DFT results

compound; symmetry; case; functional; remark; result
tetragonal Ga4As2BiP; I-4; +1.6% biaxial strain in the (110) plane; GFN1-xTB (tight binding); -; minimum optical phonon frequency ω_min at the Γ point (imaginary modes negative) 49.26 cm-1
tetragonal Ag2CuAsS4; I-4; -; DFT (PBEsol); doubtful: the gap is so narrow that the bands may be inverted; directional harmonic mean hole mass ⟨1/mh*⟩⁻¹ 0.166 m₀